Q: What does r2SCAN on HSE06 geometries give for a La–F defect pair (LaHf–FO) in baddeleyite-type HfO2 (charge -1, spin 1/2, on the O site with 3 Hf at a mean 2.08 Å, about C1 symmetry, nucleus: Hf with 7 O at 2.07 to 2.25 Å, 3.17 Å from the atom with the most spin) (remark: hardly checked against measurements for such a metal; this charge is never the stable one; the orbital term is left out, and may be large; the isotropic part lacks core polarization)?
A: The ¹⁷⁷Hf Fermi contact hyperfine interaction is -25.9 MHz and the dipolar ¹⁷⁷Hf hyperfine coupling constant T (A∥ = a_iso + 2T) is 5.55 MHz.